amorphous In-Ga oxide (In:Ga = 1:5), metal with a share of the trapped electrons at an O vacancy holding one H (charge -1; with two electrons trapped on metals) / LAK ΔSCF on r2SCAN geometries (remark: not checked against measurements; a learned potential made the glass; some sites may ionize in a larger cell; some sites aren't minima in HSE06; some sites include a lasting rearrangement of the glass; most sites are probably less stable than at charge +1) / Ga 2p XPS BE shift variability between sites where the probed atom is Ga (1 SD, n = 42): 0.31 eV
amorphous multicomponent oxide with In, Ga and Zn cations in a mole ratio of 1:4:1, nearest metal to an H on metal at interstitial H (charge -1) / LAK ΔSCF on r2SCAN geometries (remark: not checked against measurements; a learned potential made the glass; some sites include a lasting rearrangement of the glass; most sites probably have a lower form) / Ga 2p XPS BE shift variability between sites where the probed atom is Ga (1 SD, n = 21): 0.27 eV / In 3d XPS BE shift variability between sites where the probed atom is In (1 SD, n = 6): 0.28 eV / Zn 2p XPS BE shift variability between sites where the probed atom is Zn (1 SD, n = 5): 0.34 eV
a-InGaZnO$_4$ (cooling rate 3 K/ps), nearest metal to an H on metal at interstitial H (charge -1) / LAK ΔSCF on r2SCAN geometries (remark: not checked against measurements; a learned potential made the glass; some sites include a lasting rearrangement of the glass; most sites probably have a lower form) / Ga 2p XPS BE shift variability between sites where the probed atom is Ga (1 SD, n = 7): 0.12 eV / Zn 2p XPS BE shift variability between sites where the probed atom is Zn (1 SD, n = 16): 0.23 eV
amorphous multicomponent oxide with In, Ga and Zn cations in a mole ratio of 10:1:1, metal with a share of the trapped electrons at an O vacancy holding one H (charge -1; with two electrons trapped on metals) / LAK ΔSCF on r2SCAN geometries (remark: not checked against measurements; a learned potential made the glass; most sites may ionize in a larger cell; some sites aren't minima in HSE06; some sites include a lasting rearrangement of the glass; most sites are probably less stable than at charge +1) / Ga 2p XPS BE shift variability between sites where the probed atom is Ga (1 SD, n = 7): 0.23 eV / In 3d XPS BE shift variability between sites where the probed atom is In (1 SD, n = 33): 0.25 eV
amorphous In-Ga mixed oxide with a molar In-to-Ga ratio of 3:1, metal atom (of those within 4 Å) whose 1s level changes most at interstitial H (charge +1) / HSE06 ΔSCF on r2SCAN geometries (remark: not checked against measurements; a learned potential made the glass; some sites aren't minima in HSE06; some sites include a lasting rearrangement of the glass) / Ga 2p XPS BE shift variability between sites where the probed atom is Ga (1 SD, n = 8): 0.24 eV
amorphous multicomponent oxide with In, Ga and Zn cations in a mole ratio of 4:1:1, nearest metal to an H on metal at an O vacancy holding one H (charge -1; with two electrons trapped on metals) / HSE06 ΔSCF on r2SCAN geometries (remark: not checked against measurements; a learned potential made the glass; most sites may ionize in a larger cell; some sites aren't minima in HSE06; most sites are probably less stable than at charge +1) / Ga 2p XPS BE shift variability between sites where the probed atom is Ga (1 SD, n = 4): 0.10 eV
amorphous In-Ga mixed oxide with a molar In-to-Ga ratio of 1:1, nearest metal to an H on metal at an O vacancy holding two H (charge +2) / LAK ΔSCF on r2SCAN geometries (remark: not checked against measurements; a learned potential made the glass; some sites aren't minima in HSE06) / Ga 2p XPS BE shift variability between sites where the probed atom is Ga (1 SD, n = 7): 0.28 eV